HSE06 run on orthorhombic AlZn₂SrSi [Imm2] finished: formation energy = -0.32 eV per atom
r2SCAN run on orthorhombic AuSrSi [Pmma] finished: formation energy = -0.66 eV per atom
HSE06 run on monoclinic Ti₂TaCN₂ [Cm] (remark: doubtful: it includes the strain energy of another functional's geometry) finished: formation energy = -1.05 eV per atom
r2SCAN run on BaMnZnF6 [P312] finished: formation energy = -3.21 eV per atom
LDA run on Ca4Ag3AuAs4 [Imm2] (remark: doubtful: it includes the strain energy of another functional's geometry) finished: formation energy = -0.81 eV per atom
PBEsol run on V4As2CN [P-3m1] finished: formation energy = -0.76 eV per atom
OFR2 run on cubic TiW₃ [Pm3̄n] finished: formation energy = 0.08 eV per atom
SOGGA run on hexagonal InZnTi₄N₂ [P6̄m2] finished: formation energy = -1.20 eV per atom
PBEsol run on BaSrAg4Ge2Si2 [Amm2] finished: formation energy = -0.36 eV per atom
r2SCAN run on tetragonal CdCaCs₂P₂ [P4̄m2] finished: formation energy = -0.76 eV per atom
PBEsol run on Zn5STe4 [I-4m2] finished: formation energy = -0.45 eV per atom
BEEF-vdW run on orthorhombic ordered MoGe₀.₂₅Si₁.₇₅ [Pmm2] finished: formation energy = -0.42 eV per atom
BEEF-vdW run on CaMo2O4 [I41/amd] finished: formation energy = -1.97 eV per atom
r2SCAN run on La2AgZn3 [Cm] finished: formation energy = -0.37 eV per atom
r²SCAN+SOC run on orthorhombic ordered YZn₂Al₀.₅Ga₁.₅ [C222] finished: formation energy = -0.48 eV per atom
SCAN run on trigonal In₃CuNi₂ [P3̄m1] (remark: doubtful: it includes the strain energy of another functional's geometry) finished: formation energy = -0.03 eV per atom